{"formula": "TiO2", "sg": "Pnma", "xc": "r2SCAN meta-GGA", "E_form [eV per atom]": -3.26, "observed": "TiO2 (phase not stated): formation enthalpy = -944.7 kJ/mol (298 K)"}
{"formula": "MnCoPt₆", "sg": "P4/mmm, no. 123", "xc": "MACE-MPA-0 (machine-learned potential)", "E_form [eV per atom]": -0.21}
{"formula": "Sr2TiHfO6", "sg": "P4/mmm", "xc": "DFT (PBEsol)", "E_form [eV per atom]": -3.28}
{"formula": "Pb₂ZrSnO₆", "sg": "Amm2, no. 38", "xc": "DFT (PBEsol)", "E_form [eV per atom]": -2.04}
{"formula": "K₂LaAlTe₄", "sg": "C2/m, no. 12", "xc": "DFT (PBEsol)", "E_form [eV per atom]": -0.98}
{"formula": "Pt₂CoPdSi₈", "sg": "R3̄m, no. 166", "xc": "r2SCAN meta-GGA", "remark": "doubtful: it includes the strain energy of another functional's geometry", "E_form [eV per atom]": -0.35}
{"formula": "InB3Al2N6", "sg": "P3m1", "xc": "PET-OMAD-S (machine-learned potential)", "E_form [eV per atom]": -0.68}
{"formula": "B2 rubidium fluoride", "xc": "DFT (PBE)", "E_form [eV per atom]": -2.55, "observed": "RbF (Fm-3m): formation enthalpy = -549.3 kJ/mol (298 K)"}